Computed values

Formula & Symmetry & System & Theory & Remark & Result & experiment \\
\hline
ordered Hf0.25Zr0.75O2 & I-42m & +0.75% biaxial strain in the (110) plane & r²SCAN & doubtful & hole mass (harmonic mean over directions) 1.266 m_e & - \\
HfSiC2 & P63mc & - & PBE & - & hole mass (harmonic mean over directions) 0.420 m_e & - \\
monoclinic LiYO2 & P21/c & -2.4% biaxial strain in the (001) plane & vdW-DF-cx & doubtful & hole mass (harmonic mean over directions) 1.399 m_e & - \\
MgGeO2 & P4mm & at 1.5 GPa & rev-vdW-DF2 & doubtful & hole mass (harmonic mean over directions) 1.814 m_e & - \\
Ga5AlN6 & R3 & +0.5% uniaxial strain along [0001] & PBEsol+D3(BJ) & - & hole mass (harmonic mean over directions) 0.534 m_e & - \\
In2GeSiO7 & Cm & - & mBJ & doubtful & hole mass (harmonic mean over directions) 2.551 m_e & - \\
SnBiSbTe4 & - & two-dimensional structure & PW91 & - & hole mass (harmonic mean over directions) 0.673 m_e & - \\
CsPbCl2Br & P4/mmm & -1% uniaxial strain along [100] & PBEsol & - & hole mass (harmonic mean over directions) 0.159 m_e; energy relative to the unstrained cell 0.748 meV/atom; uniaxial stress, positive in tension -0.594 GPa & - \\
TiRuO3 & R3c & at 5 GPa & r²SCAN & - & hole mass (harmonic mean over directions) 0.974 m_e & - \\
Y2Si2O7 & P21/m & +2% uniaxial strain along [100] & PBEsol & - & hole mass (harmonic mean over directions) 4.348 m_e; energy relative to the unstrained cell 1.652 meV/atom; uniaxial stress, positive in tension 2.179 GPa & - \\
Mg5ZnO6 & Cmmm & at 12 GPa & PBEsol+D3(BJ) & - & hole mass (harmonic mean over directions) 0.785 m_e & - \\
HfZrTi2O8 & P2 & - & TPSS & - & hole mass (harmonic mean over directions) 1.683 m_e & - \\
Cu3In2AlO6 & C2/m & +3% biaxial strain in the (001) plane & PBEsol & doubtful & hole mass (harmonic mean over directions) 1.918 m_e; energy relative to the unstrained cell 17.93 meV/atom & - \\
ordered InSe0.5S0.5 & P21/m & - & PBE+D3(BJ) & - & hole mass (harmonic mean over directions) 0.271 m_e; shear modulus (Hill average) 18.21 GPa; Young's modulus (Hill average) 46.18 GPa; Poisson's ratio (Hill average) 0.268 & - \\
4H-SiC & P63mc & +1.5% biaxial strain in the (0001) plane, other dimensions held & PBE & - & hole mass (harmonic mean over directions) 0.604 m_e; energy relative to the unstrained cell 8.310 meV/atom; mean in-plane stress, positive in tension 8.271 GPa & unstrained SiC (4H, P63mc): hole mass = 1 m_e (density-of-states) \\
ordered Sn0.5Si0.5O2 & P-421m & +1.5% biaxial strain in the (001) plane, other dimensions held & PBE+D3 & - & hole mass (harmonic mean over directions) 1.680 m_e & - \\
SnSiGe2O8 & P-1 & -0.5% biaxial strain in the (001) plane & PBE & - & hole mass (harmonic mean over directions) 1.392 m_e; energy relative to the unstrained cell 0.677 meV/atom; mean in-plane stress, positive in tension -1.923 GPa & - \\
Al2PAs & R3m & - & SCAN & - & hole mass (harmonic mean over directions) 0.302 m_e & - \\
Al2TaNbS8 & C2 & +1.5% biaxial strain in the (001) plane & PBEsol & doubtful & hole mass (harmonic mean over directions) 1.087 m_e & - \\
SbScSe2Te & R3m & - & optB88-vdW & - & hole mass (harmonic mean over directions) 0.483 m_e & - \\
PbZn5SeTe5 & P3m1 & - & PBE & doubtful: the gap is so narrow that the bands may be inverted & hole mass (harmonic mean over directions) 0.266 m_e & - \\
AgCuCl2 & P3m1 & - & PBE & - & hole mass (harmonic mean over directions) 0.837 m_e & - \\
Cd4HfSnO8 & P2/m & at 2.5 GPa & r²SCAN & doubtful & hole mass (harmonic mean over directions) 2.137 m_e & - \\
M'-type YTaO4 & - & - & GLLB-SC & - & hole mass (harmonic mean over directions) 2.179 m_e & - \\
Sr3Hf2SnO9 & P4/mmm & - & r²SCAN & - & hole mass (harmonic mean over directions) 1.329 m_e & - \\
Cs4RhCuC4 & P-3m1 & +4.5% biaxial strain in the (11-20) plane, other dimensions held & vdW-DF & doubtful & hole mass (harmonic mean over directions) 6.830 m_e & - \\
BaSr2Ti3O9 & P-3m1 & +1% biaxial strain in the (0001) plane & r²SCAN & - & hole mass (harmonic mean over directions) 1.196 m_e; energy relative to the unstrained cell 2.676 meV/atom; mean in-plane stress, positive in tension 3.809 GPa & - \\
α-Al2O3 & - & -2.4% biaxial strain in the (0001) plane & PBE & - & hole mass (harmonic mean over directions) 1.232 m_e; energy relative to the unstrained cell 18.64 meV/atom; mean in-plane stress, positive in tension -14.34 GPa & - \\
Ga5AlAs6 & C222 & - & r2SCAN+D3(BJ) & - & hole mass (harmonic mean over directions) 0.118 m_e & - \\
Cs2LiLaCl6 & P4/mmm & - & PBEsol & doubtful & hole mass (harmonic mean over directions) 4.049 m_e & - \\
Hg6Si2O7 & C2/m & +1.6% uniaxial strain along [100] & PBE+D3(BJ) & - & hole mass (harmonic mean over directions) 0.758 m_e; energy relative to the unstrained cell 1.944 meV/atom; uniaxial stress, positive in tension 2.328 GPa & - \\
ordered RbCaCl2.5Br0.5 & Cmmm & on the lattice of Cs2Ca2Cl5Br & LDA (VWN) & doubtful & hole mass (harmonic mean over directions) 1.564 m_e & - \\